DFT results

scheelite-type strontium molybdate (uniaxial strain ε = +3% along [001]) was studied in HSE06@PBE, where its computed minimum direct energy gap equals 5.549 eV. Zn2CdMgO4 (C2) (atomic ordering with Amm2 symmetry) was studied in r²SCAN, where its lattice parameter a equals 7.856 angstrom, its cell length b equals 8.271 angstrom, its cell parameter along the c axis equals 3.321 angstrom, its ρ equals 5.101 g/cm3 and its average nearest-neighbor distance equals 1.990 angstrom.